compound	space group	system	theory	remark	result
CH₃C(CH₂)CH₃* → CH₃C(CH₂)CH₂* + H* on Al/Cu-terminated θ-CuAl₂(101)	-	-	harmonic transition-state theory on rev-vdW-DF2	this method missed its lab check on barriers; the surface itself rearranges	log10 of the backward rate constant in s⁻¹ (300 °C, per site at unit coverages) 8.4
cyclo[CH₂CH₂CH₂CH₂CHCH]* → cyclo[CH₂CH₂CH₂CHCHCH]* + H* on the Si/Ti-terminated C54-TiSi₂(131) surface (axes a < b < c)	-	-	rev-vdW-DF2	this method missed its lab check	activation barrier from the adsorbed reactant 0.39 eV; energy of the transition state relative to the gas-phase reactant -0.78 eV
intermediate in the aqueous cleavage of the Si-O bond of Si(C(CH3)3)(CH3)2-OSiH3 (a cluster model of a silylated oxide or low-k film) by F⁻	-	3 further explicit waters, etchant at 1 mol/L, associative path; at this point: adduct	ωB97M-V/SMD//B3LYP-D4	-	Si-O Wiberg bond order (bond to the leaving group) 0.46; intrinsic atomic orbital charge on the central Si 1.50 e; intrinsic atomic orbital charge on the leaving O -1.02 e; Si-F Wiberg bond order (new bond) 0.33
tungsten diffusing through bulk ruthenium	-	-	RPBE+D4	the same calculation in r2SCAN missed its lab check	activation energy including any defect formation 5.72 eV
trigonal Ni₂Al₃	No. 164	vacancy-assisted manganese migration, Al-site substitutional–vacancy pair, vacancy also on the Al site	PBEsol on r2SCAN geometries	not checked against measurements	solute-vacancy binding energy (positive if they attract) 0.04 eV
silver at the coincidence-lattice interface between Ru(0001) and the Si-terminated (111) face of cubic 3C-SiC	-	one impurity atom per 0.76 nm², near-coincidence match of 4:3 surface cells, in-plane rotation 30°, misfit accommodated by straining SiC 1.4% and 1.4%	RPBE	the same calculation in r2SCAN missed its lab check; an idealized interface, with no sites tried inside the SiC; includes a transfer of charge that parted faces wouldn't have	Rice-Wang change in the work of separation per solute atom (negative if embrittling) (solute on the SiC fracture surface) -1.25 eV
amorphous ternary oxide containing gallium and zinc in a mole ratio of 2 to 1	-	O atom (neighbours Ga at 1.82 Å (which has 4 O), Ga at 1.88 Å (5 O), Zn at 1.97 Å (5 O); 2.64 Å from the defect) at an O vacancy holding one H (charge -1; as H on metal; the missing O was bonded to 2 Ga and 1 Zn; nearest metals Ga at 1.7 Å, Zn at 2.0 Å, Ga at 2.5 Å, Zn at 3.0 Å and Ga at 3.1 Å)	LAK on r2SCAN geometries	such values missed their lab check; a learned potential made the glass; metals trap two of the electrons	quadrupole coupling C_Q of ¹⁷O 5.32 MHz; field-gradient asymmetry η 0.34
fluorine at the Σ27 (115)[11̄0] symmetric tilt grain boundary in fcc Cu	-	with 1.0 solute atoms per square nanometre	RPBE	the same calculation in r2SCAN missed its lab check; may depend on the cell's size	segregation energy from its most stable site in bulk Cu (negative if bound) (most stable site) -0.31 eV
aqueous cleavage of the Si-O bond of SiF3-OSO2OH (a cluster model of SiO2 in sulfuric acid) by water (helped by H3PO4)	-	extra explicit waters: 3, etchant: 1 M, mechanism: associative	PBE0-D3(BJ)/SMD//B3LYP-D4	this method missed its lab check; a lower path may exist	Gibbs energy barrier at 25 °C (largest rise from the reactants or any minimum reached first) 31.2 kJ/mol; log10 of the Eyring rate per bond in s⁻¹ (25 °C, 1 mol/L of etchant) 7.3
unmodified iridium (111)	-	ordered monolayer of the carboxylic acid C13H23F3O2 (R-COOH → RCOO* + ½ H2, R = 12,12,12-trifluorododecyl)	BEEF-vdW on rev-vdW-DF2 geometries	this kind of calculation missed its lab check	packing density with the lowest energy per molecule (out of 3.14, 3.93 and 4.49) 3.14 molecules/nm²
amorphous Nb2O5	-	reaction Nb-O + CH3OH → Nb-OCH3 + H-O of one molecule with one Nb-O bond, at one 2.05 Å bond picked for a low transition state, with the attacked Nb bonded to 6 O, and the leaving O to 2 Nb at an angle of 135° to the bond	PBE0-D3(BJ) on r2SCAN+rVV10 geometries	the same calculation in r2SCAN+rVV10 missed its lab check on reaction energies; a learned potential made the glass; the search is unsure in glasses with a metal; the attacked bond doesn't fully break	reaction energy (from the free gas and the empty glass, negative if favourable) -0.13 eV
amorphous HfO₂ film on amorphous InGaZn₄O₇	-	O vacancy (charge +2; 5.5 Å into the amorphous InGaZn4O7 from the interface; nearest its centre are Zn at 2.2 Å, In at 2.4 Å and O at 2.5 Å) in a stack	PBEsol on HSE06 geometries	atoms' shifts narrowly missed their lab check; one small model of the interface; includes a wider rearrangement of the stack	initial-state Zn 2p binding-energy shift caused by the defect (one atom 2.2 Å from the defect's centre) 0.92 eV; initial-state In 3d binding-energy shift caused by the defect (one atom 2.4 Å from the defect's centre) 0.56 eV; initial-state O 1s binding-energy shift caused by the defect (one atom 2.5 Å from the defect's centre) -0.43 eV; initial-state Zn 2p binding-energy shift caused by the defect (one atom 2.8 Å from the defect's centre) 0.37 eV; initial-state O 1s binding-energy shift caused by the defect (one atom 2.8 Å from the defect's centre, the lower in value of 2 sorts there) 0.10 eV; initial-state O 1s binding-energy shift caused by the defect (one atom 2.8 Å from the defect's centre, the higher in value of 2 sorts there) 0.49 eV
Tc-substituted 2H-WS₂ (P63/mmc, 4.17% of W replaced, N_Tc = 7.7×10²⁰ cm⁻³)	-	bulk vdW solid, neutral dopant array, undoped-host lattice parameters from r2SCAN+rVV10, site point group mm2, SOC off	r2SCAN on r2SCAN+rVV10 geometries	not checked against measurements; another form is close in energy, and other methods may prefer it; the conduction band edge is ill-defined	shift on doping of the fourth-lowest level into which the conduction band edge splits (minority spin) 0.106 eV; spectral weight of the fourth-lowest level into which the conduction band edge splits (minority spin) 16 %
Ruddlesden-Popper Sr4Sn3O10	-	stress-free, space group P21/c, the ideal Ruddlesden-Popper cell's axes a ≤ b	r2SCAN+rVV10	the Ruddlesden-Popper cell can't hold tilts that may lower it	lattice constant a 4.045 Å; lattice constant b 4.045 Å; lattice constant c 28.727 Å; volume per formula unit 235.02 Å³
amorphous mixed oxide of indium, gallium and zinc in the atomic proportions 1:4:1	-	In atom (bonded to 5 O; to 6 O without the defect; 2.38 Å from the defect) at an O vacancy holding two H (charge +2; as one H on metal and a hydroxyl; the missing O was bonded to 1 In, 1 Ga and 2 Zn; nearest metals Zn at 1.9 Å, Zn at 2.0 Å, Ga at 2.2 Å, In at 2.4 Å and Ga at 3.5 Å)	r²SCAN	such values missed their lab check, which had only other elements; a learned potential made the glass; the structure isn't a minimum in HSE06	quadrupole coupling C_Q of ¹¹⁵In 273 MHz; field-gradient asymmetry η 0.48
CH₄ on the clean W-terminated WC(0001) surface	-	associative (non-dissociative) adsorption at 1.14 nm⁻²	r2SCAN+rVV10	-	deformation energy of the surface 0.00 eV; deformation energy of the adsorbate 0.00 eV; interaction energy of the deformed adsorbate and surface -0.16 eV; nonlocal dispersion term of the adsorption energy -0.13 eV; zero-point energy change on adsorption 0.01 eV; highest harmonic wavenumber of the adsorbate 3148 cm-1
clean NiSi(010) surface (indexed in Pnma with b as the shortest axis)	-	surface Si atom (bonded to 4 Ni and Si, and to Cl of the adsorbate; 0.1 Å above the adsorbate-free surface's top heavy atom; one of 2 alike) beside reacted WCl5 (split into Cl4W (on Ni and Si) and Cl (on Si)), 0.89 nm⁻² coverage	r2SCAN+rVV10	the thin slab distorts; the surface is metastable, as it has a lower form; other products may be lower	shortest bond length Si-Ni 2.26 Å; longest bond length Si-Ni 2.44 Å; bond length Si-Si 2.46 Å; bond length Si-Cl (to the adsorbate) 2.08 Å
bare hexagonal La2O3(0001)	-	B atom (in B2H6; bonded to 3 H, and to O of the surface) of reacted B2H6 (rearranged), coverage 0.83 per nm²	PBEsol ΔSCF on r2SCAN+rVV10 geometries	its lab check passed, but had no case like this; other products may be lower; a little less sure, as it converged slowly	core-level B 1s binding energy (from the vacuum level of the adsorbate-free surface, calibrated to one measured line) 194.66 eV
gas-phase protolysis MnCp2 + HCl → MnCpCl + CpH	-	-	ωB97M-V//ωB97X-D3(BJ)	this method missed its lab check on activation energies; a ground state's spin is unsure; a lower saddle may exist	activation enthalpy at 298 K (from separated reactants, sextet path) 7.7 kJ/mol
the gas-phase dissociative ionization e⁻ + Ru(NMe2)2 → Ru(NMe2) + NMe2⁺ (rearranged) + 2 e⁻	-	-	CCSD(T)//ωB97X-D3(BJ)	not checked against measurements	thermochemical threshold energy at 0 K 8.84 eV
diffusion of the Ti vacancy along the Σ5 (210)[001] symmetric tilt grain boundary in rock-salt TiN	-	-	r²SCAN	not checked against measurements	segregation energy from the same defect in bulk TiN (negative if bound) -0.28 eV
beta-Si₃N₄	-	silver interstitial, charge -2, spin 1/2, about Cs symmetry, nucleus: N with 3 Si at 1.69 to 1.83 Å, 1.83 Å from the atom with the most spin, mean of 2 alike	PBEsol on HSE06 geometries	this charge is never the stable one	isotropic ¹⁴N hyperfine coupling a 9.94 MHz; axial ¹⁴N hyperfine coupling b (A∥ = a + 2b) 1.17 MHz; quadrupole coupling eQVzz/h of ¹⁴N -1.84 MHz; net spin on the atom (in its Voronoi cell) 0.033 electrons
cubic Mo₃Al	No. 223	bound He–vacancy pair, with the vacancy on the Mo site,, He in a Mo vacancy surrounded by 10 Mo and 4 Al, vacancy creation included, He supplied as gas, removed Mo to pure Mo	r2SCAN+rVV10 on rescaled r2SCAN geometries	not checked against measurements	solution energy (without zero-point energy) 4.94 eV; solution energy (with zero-point energy from r2SCAN) 5.02 eV
the reaction H2O* + Br* → HBr* + OH* on Mo/Si-terminated tetragonal MoSi2(110)	-	-	harmonic transition-state theory on optB88-vdW//rev-vdW-DF2	the same calculation in rev-vdW-DF2 missed its lab check on barriers	log10 of the forward rate constant in s⁻¹ (200 °C, per site at unit coverages) 3.6; log10 of the forward rate constant in s⁻¹ (300 °C, per site at unit coverages) 5.0; log10 of the forward rate constant in s⁻¹ (400 °C, per site at unit coverages) 6.0; log10 of the backward rate constant in s⁻¹ (300 °C, per site at unit coverages) 12.7